DFT results

[DFT (PBE)] rhombohedral ScB3P4 [R3m], under 3 GPa pressure: volume = 13.6 Å³/atom
[MACE-MPA-0 (machine-learned potential)] hexagonal TaVC2 [P-6m2]: lowest optical phonon at the zone centre (negative if imaginary) = 194.6 cm⁻¹
[DFT-LDA] trigonal Sn5Ge2Si5 [P3m1]: volume = 25.4 Å³/atom
[PET-OMAD-S (machine-learned potential)] Ti2NCl [P-6m2]: lowest optical phonon at the zone centre (negative if imaginary) = 213.5 cm⁻¹
[SCAN] WTeSe, 2D slab: computed band gap = 1.48 eV
[DFT (r2SCAN)] stannite ZnCu2GeTe4 (remark: without LO-TO splitting): top optical phonon = 223 cm-1
[PET-OMAD-S (machine-learned potential)] tetragonal Ca4CCl4 [I4/mmm] (remark: without LO-TO splitting): top optical phonon = 421 cm-1
[DFT (r2SCAN)] NbSe2, sheet, +0.75% biaxial strain in its plane: density of states within about 0.2 eV of the Fermi level = 0.917 states/eV per atom, energy relative to the unstrained cell = 1.101 meV/atom, mean in-plane stress, positive in tension = 0.946 N/m